First-principles data

| compound | case | theory | remark | result |
|---|---|---|---|---|
| iodine abstraction from adsorbed Al(Me-amd)I by the aluminum/cobalt-terminated (110) face of CoAl to leave Al(Me-amd) and I on the surface | Me-amd: N,N'-dimethylacetamidinate | harmonic transition-state theory on r²SCAN+rVV10//rev-vdW-DF2 | the same calculation in rev-vdW-DF2 missed its lab check on barriers; the slab's lower magnetic state isn't used | log10 of the backward rate constant in s⁻¹ (300 °C, per site at unit coverages) 10.2 |
| reaction HF* → F* + H* on N-terminated ε-TaN(10-11) | - | harmonic transition-state theory on rev-vdW-DF2 | this method missed its lab check on barriers; no saddle, as the path falls straight to the products; a reactant or product has no intact minimum | log10 of the backward rate constant in s⁻¹ (300 °C, per site at unit coverages) -9.6 |
| reaction Cu(acac)2* + H* → Cu(acac)* + Hacac* on Al-terminated θ-CuAl2(001) | Hacac: acetylacetone (enol), acac: acetylacetonate | harmonic transition-state theory on optB88-vdW//rev-vdW-DF2 | the same calculation in rev-vdW-DF2 missed its lab check on barriers; the surface itself rearranges; the barrier may be far too high, as the path may not begin at the reactant's lowest pose | log10 of the backward rate constant in s⁻¹ (300 °C, per site at unit coverages) -9.3 |
| elementary step CH₃NH₂* → CH₂NH₂* + H* on β-Mo₂N(001) (Mo/N termination) | - | harmonic transition-state theory on r²SCAN+rVV10//rev-vdW-DF2 | the same calculation in rev-vdW-DF2 missed its lab check on barriers; the program warned about an electronic state | log10 of the backward rate constant in s⁻¹ (300 °C, per site at unit coverages) 3.7 |
| the reaction AlFI2* → AlI2* + F* on Al/Ni-terminated NiAl(110) | - | harmonic transition-state theory on optB88-vdW//rev-vdW-DF2 | the same calculation in rev-vdW-DF2 missed its lab check on barriers | log10 of the backward rate constant in s⁻¹ (300 °C, per site at unit coverages) 12.0; log10 of the reaction probability per collision from the gas (300 °C) 0.0 |
| the reaction BC* → B* + C* on Si-terminated tetragonal MoSi2(112) | - | harmonic transition-state theory on RPBE//rev-vdW-DF2 | the surface itself rearranges; an adsorbed atom has sunk below the surface; the saddle has no imaginary mode on a rigid slab | log10 of the backward rate constant in s⁻¹ (300 °C, per site at unit coverages) 4.1 |
| surface reaction SiH₃I(ads) → SiH₂I(ads) + H(ads) on C49-TiSi₂(021) with Si termination (lattice parameters a < c < b) | - | harmonic transition-state theory on RPBE//rev-vdW-DF2 | it probably has a faster way to split; further bonds break past the saddle | log10 of the backward rate constant in s⁻¹ (300 °C, per site at unit coverages) 3.3; log10 of the reaction probability per collision from the gas (300 °C) -7.7 |
| CH₂NH* → CH₂* + NH* over the Si-terminated (011) facet of PtSi (b < a < c) | - | harmonic transition-state theory on RPBE//rev-vdW-DF2 | the surface itself rearranges | log10 of the backward rate constant in s⁻¹ (300 °C, per site at unit coverages) 7.3 |
| Langmuir–Hinshelwood reaction O* + H₂O* → 2 OH* on Cu(111) | - | harmonic transition-state theory on optB88-vdW//rev-vdW-DF2 | the same calculation in rev-vdW-DF2 missed its lab check on barriers | log10 of the backward rate constant in s⁻¹ (300 °C, per site at unit coverages) 9.3 |
| the reaction CH2N* → HCN* + H* on Si-terminated tetragonal WSi2(112) | - | harmonic transition-state theory on rev-vdW-DF2 | this method missed its lab check on barriers; the surface itself rearranges; the barrier may be too low, as DFT didn't follow the whole path | log10 of the backward rate constant in s⁻¹ (300 °C, per site at unit coverages) 3.8 |
| reaction SiCl3CH3* → SiCl2CH3* + Cl* on Si-terminated ZrSi2(021) (axes c < a < b) | - | harmonic transition-state theory on RPBE//rev-vdW-DF2 | DFT didn't follow the whole path | log10 of the backward rate constant in s⁻¹ (300 °C, per site at unit coverages) -2.6; log10 of the reaction probability per collision from the gas (300 °C) -13.3 |
| splitting of surface-bound SiH₃OC(CH₃)(CHC(CH₃)(O)) into surface-bound SiH₂OC(CH₃)(CHC(CH₃)(O)) and one H adatom on the CsCl-type RuSi(110) slab terminated by Ru and Si | - | harmonic transition-state theory on r²SCAN+rVV10//rev-vdW-DF2 | the same calculation in rev-vdW-DF2 missed its lab check on barriers; it probably has a faster way to split | log10 of the backward rate constant in s⁻¹ (300 °C, per site at unit coverages) 9.8; log10 of the reaction probability per collision from the gas (300 °C) 0.0 |